Calculated properties

[ωB97M-V//ωB97X-D3(BJ)] gaseous Ni(MeCp)2⁺, cation of: bis(methylcyclopentadienyl)nickel: lowest-energy spin multiplicity = 2
[ωB97M-V//ωB97X-D3(BJ)] gaseous Mo(cod)(CO)2⁻, anion of: dicarbonyl(1,5-cyclooctadiene)molybdenum: lowest-energy spin multiplicity = 2
[ωB97M-V//ωB97X-D3(BJ)] gaseous Co(SiH3)2(CO)3: 2S+1 (ground state) = 2
[ωB97M-V//ωB97X-D3(BJ)] gaseous IrOBr3⁻, anion of: tribromooxoiridium: lowest-energy spin multiplicity = 2
[ωB97M-V//ωB97X-D3(BJ)] gaseous Ru(OAc)3⁺, cation of: tris(acetato)ruthenium: lowest-energy spin multiplicity = 3
[ωB97M-V//ωB97X-D3(BJ)] gaseous IrBr(CO)2⁺, cation of: bromodicarbonyliridium: lowest-energy spin multiplicity = 2
[ωB97M-V//ωB97X-D3(BJ)] gaseous Mo(MeCp)(CO), name: carbonyl(methylcyclopentadienyl)molybdenum (remark: a ground state's spin is unsure): lowest-energy spin multiplicity = 2
[ωB97M-V//ωB97X-D3(BJ)] gaseous Bi(SH)2⁻, anion of: bis(sulfanyl)bismuth: lowest-energy spin multiplicity = 1